With r2SCAN, we obtain for oxygen in an interstitial position in YRh<sub>4</sub>Ge<sub>6</sub> (I-42m, #121) a binding energy of an extra oxygen atom to the host lattice of 1.46 eV, a relaxation volume Ω<sub>rel</sub> of an interstitial oxygen atom of 8.3 Å3 and a change in total cell magnetisation on addition of one oxygen atom of 0.00 Bohr magnetons. Calculations on a (110)-oriented surface of CaPd<sub>5</sub>Ge<sub>2</sub> (Immm, #71) with r2SCAN yield a work function φ of 3.96 eV. Calculations on chalcopyrite MgSnAs<sub>2</sub> with r2SCAN yield a magnetic moment per atom of 0.00 μB per atom. With r2SCAN, we obtain for the (001) surface of Ba13Nb14O42 (P-1) a surface energy σ of 1.32 J m-2.